DFT results

| Formula | Case | Theory | Remark | Quadrupole coupling C_Q of ¹⁷O [MHz] |
|---|---|---|---|---|
| reduced-density amorphous InGaZnO₄ (ρ = 5.53 g cm⁻³) | O atom (bonded to 1 In, 1 Ga and 2 Zn; 3.32 Å from the defect) at interstitial H (charge +1; as a hydroxyl; nearest metals Ga at 2.4 Å, Ga at 2.5 Å, In at 2.7 Å, Ga at 2.8 Å and In at 3.5 Å) | LAK on r2SCAN geometries | such values missed their lab check; a learned potential made the glass | -3.01 |